| Formula | Symmetry | Case | Theory | Result |
|---|---|---|---|---|
| TlCrCl3 | C2/c | - | r2SCAN+rVV10 | atomic volume 24.9 A^3/atom |
| Sr2Pb(PO4)2 | R3m | - | r2SCAN+rVV10 | signed distance to the hull of all other phases (positive above) 1 meV/atom |
| Ba2CdTe2Cl2 | P-4m2 | - | r2SCAN+rVV10 | atomic volume 32.8 A^3/atom |
| Rb2Li2SnO4 | P-1 | - | DFT-r2SCAN | calculated direct gap Eg^dir 3.20 eV |
| Na2Mn2As2O7(AsO4) | P1 | element: Na | r2SCAN+U | calculated Eg (Na-filled) 2.16 eV |
| KScF4 (potassium tetrafluoroscandate) | Amm2 | start: r²SCAN | GW (G0W0 from r2SCAN) | calculated band gap 10.91 eV |
| NaRhIrSb2 | P4/nmm | - | DFT-r2SCAN | magnetic moment per atom 0.00 Bohr magnetons per atom |
| CuHg2GaTe4 | I-42m | - | r2SCAN+rVV10 | magnetic moment per atom 0.00 Bohr magnetons per atom |
| SrCa2UN4 | Fmm2 | - | DFT-r2SCAN | formation energy -1.40 eV per atom |
| La3ScO6 | R-3 | - | DFT-HSE06 | formation energy -3.57 eV per atom |
| NiGaF6 | R-3 | - | r2SCAN+U | max. atomic moment 2.25 μ_B; volume magnetization μ0M 0.00 T; lowest energy among non-FM spin configurations, referenced to FM -4.4 meV per magnetic atom |
| AlPO4·H2O | P1 | - | DFT-r2SCAN | formation energy -2.23 eV per atom |